Formula; Space group; Case; Method; Volume [Å³ per atom]
K2TaNbSe6; Fm-3m, #225; 4 GPa; GGA-PBEsol; 25